Calculated properties

Within r2SCAN meta-GGA, the Co-Cl pair (Co on Cu's site and Cl on Cu's site) in Cu in Fm-3m (108-site supercell) (remark: this method missed its lab check on indium's pairs in Cu and Ag; a lower filling of the d orbitals may be missing) is found to have a binding energy (most stable structure identified, positive for attraction and negative for repulsion) of 0.023 eV.